Computed values

| crystal | symmetry | method | remark | calculated band gap [eV] | experimental value |
|---|---|---|---|---|---|
| fluorite-type SnO₂ | - | hybrid DFT (HSE06) | - | 1.8 | SnO2 (tetragonal): band gap = 3.6 eV (bulk value) |
| Rb₂NaSc(BO₃)₂ | P3̄m1 | DFT (r2SCAN) | - | 4.3 | - |
| CsAuF₄ | P4/mbm | hybrid DFT (HSE06) | - | 4.8 | - |
| NaCrPO4 | C2/c | r²SCAN+U+rVV10 | - | 2.6 | - |
| MgZn₂P₂ | P3̄m1 | LAK | - | 1.1 | - |
| LiVMoO₆ | Ama2 | DFT-PBE | - | 2.5 | - |
| TlCrTe₂ | P3̄m1 | hybrid DFT (HSE06) | - | 0.0 | - |
| Ca₂Cr₂O₅ | Ima2 | r²SCAN+U | - | 1.1 | - |
| NaAgLuF5 | Pmc21 | hybrid DFT (HSE06) | - | 4.8 | - |
| LiCu₂SbS₄ | P4̄2m | hybrid DFT (HSE06) | - | 0.7 | - |
| MgCd₂WO₆ | R3 | HSE06 with spin-orbit coupling | - | 4.3 | - |
| LiBF₄ | I4₁/amd | GW (G0W0 from r²SCAN) | - | 14.8 | - |
| ZrSb | Cmcm | DFT (r2SCAN) | - | 0.0 | - |
| ZrS2I2 | C2/m | hybrid DFT (HSE06) | - | 2.1 | - |
| β-MnS | - | hybrid DFT (HSE06) | - | 3.5 | - |
| SrFeF₄ | I4/mcm | r²SCAN+U | - | 3.5 | - |
| KTlCl2 | P4/mmm | r²SCAN+rVV10 | - | 3.9 | - |
| PbAuI₃ | C2/m | hybrid DFT (HSE06) | - | 2.5 | - |
| Li₂CoO₃ | Fdd2 | r²SCAN+U | - | 1.7 | - |
| cubic KSbF₆ | - | DD-r²SCANH with spin-orbit coupling | - | 12.3 | - |
| SrAcNI₂ | C2/m | hybrid DFT (HSE06) | - | 2.9 | - |
| AgHg4O4F | C2/c | DD-r²SCANH with spin-orbit coupling | - | 2.4 | - |
| KPrTe₂ | R3̄m | DFT-PBE | 4f levels left out | 1.3 | - |
| SrCN₂ | I4/mcm | hybrid DFT (HSE06) | - | 4.3 | - |
| GaSeBr | Pnnm | DD-r²SCANH with spin-orbit coupling | - | 3.8 | - |
| Li15Lu16AuO32 | Pmm2 | hybrid DFT (HSE06) | - | 4.2 | - |
| VO(OH) | P212121 | r²SCAN+rVV10 | - | 0.2 | - |
| triclinic Mg₂B₂O₅ | - | r²SCAN+rVV10 | - | 6.0 | - |
| K₂Bi₃Te₆ | C2/m | DFT (r2SCAN) | - | 0.0 | - |
| CaSiS₃ | P2₁2₁2₁ | r²SCAN+rVV10 | - | 3.1 | - |
| Cs₂CuAgC₄ | I4/mmm | hybrid DFT (HSE06) | - | 3.1 | - |
| Cs₂LiAsO₄ | Cmc2₁ | hybrid DFT (HSE06) | - | 5.8 | - |